Simulation summary

1. HfN (hafnium nitride) in P6$_{3}$/mmc, no. 194: GGA-PBE (remark: doubtful: the k-mesh, or the interpolation on it, may be too coarse) density of states N(E) averaged over approximately E$_{F}$ ± 0.2 eV 0.258 states/eV per atom, mean Fermi velocity ⟨v$_{F}$⟩ 5.227 10⁵ m/s